r2SCAN+rVV10 gives a free-standing (110) film of 6 cation layers cut from tetragonal (P42/nmc) HfO2 (indexed on a 3.6 × 3.6 × 5.2 Å cell, with 2 NH3 taken up on each face per 26 Å² cell) (remark: not checked against measurements; the film left that phase as it relaxed, and what it became depends on the search; the phase may yet survive in DFT; sensitive to the arrangement of H) an abs(E_vac(top face) − E_vac(bottom face)) of 0.00 eV.